DFT results

CdSiN2 [I-42d], at 15 GPa
functional: DFT-LDA
mean atomic volume: 10.7 Å³/atom

SnGe3Si6 [I-4m2], -3% uniaxial strain along [110]
functional: optB88-vdW
mean atomic volume: 22.6 Å³/atom

Cl5ORb2W [I4mm], uniaxial [001] strain of +0.75%
functional: r²SCAN+D3(BJ)
mean atomic volume: 26.1 Å³/atom

AgBrI2Sr [C2]
functional: SevenNet-0+D3(BJ) (machine-learned potential)
mean atomic volume: 35.0 Å³/atom

ReSe3TeW [P3m1]
functional: rVV10
mean atomic volume: 22.3 Å³/atom

BiSbSeTe2 [P2/m], uniaxial [010] strain of -0.75%
functional: rVV10
mean atomic volume: 33.0 Å³/atom

CuLiO4Sc2 [R-3m], 2/2 superlattice
functional: HSE06 hybrid DFT
mean atomic volume: 12.7 Å³/atom

As3B4P [P-43m]
functional: DFT (PBEsol)
mean atomic volume: 13.1 Å³/atom

Mo2NbRu [P4/mmm]
functional: AM05
mean atomic volume: 15.3 Å³/atom

AsCaLi [P4/nmm]
functional: DFT (PBEsol)
mean atomic volume: 27.4 Å³/atom

C2HfMo [P63/mmc]
functional: DFT (PBEsol)
mean atomic volume: 11.0 Å³/atom

CMo2NTa2 [Imm2]
functional: r²SCAN+SOC
mean atomic volume: 12.7 Å³/atom

GeSiTa [Fdd2]
functional: DFT (PBEsol)
mean atomic volume: 15.1 Å³/atom

ordered Si0.5Sn0.5 [C2/c]
functional: r2SCAN meta-GGA
mean atomic volume: 26.8 Å³/atom

Hg2PbSSe2 [P3m1]
functional: PET-MAD-S 1.6 (machine-learned potential)
mean atomic volume: 31.6 Å³/atom

Ga4GeSe2Si [I-4]
functional: PET-MAD-S 1.6+D3(BJ) (machine-learned potential)
mean atomic volume: 23.1 Å³/atom

Rb2AuAgS2 [C2/m]
functional: optB88-vdW
mean atomic volume: 33.1 Å³/atom

ordered In0.5Ga0.5P [R3m]
functional: DFT (PBEsol)
mean atomic volume: 22.7 Å³/atom

La2PtSn3 [Imm2]
functional: HISS
mean atomic volume: 27.8 Å³/atom

CdHg2Zn2Se5 [R3m], +1.2% biaxial strain in the (0001) plane
functional: r²SCAN+D4
mean atomic volume: 26.6 Å³/atom

ordered Cd0.5Zn0.5S [P3m1], +2% equibiaxial strain in (0001)
functional: r2SCAN meta-GGA
mean atomic volume: 23.0 Å³/atom

SrCu2O3 [Pmmn], -1.5% uniaxial strain along [001]
functional: HSE12s
mean atomic volume: 13.0 Å³/atom

C2GaSiV4 [P-6m2]
functional: PET-OMat-S (machine-learned potential)
mean atomic volume: 11.7 Å³/atom

Cd2Hg2Se3Te [Pm]
functional: r2SCAN meta-GGA
mean atomic volume: 30.8 Å³/atom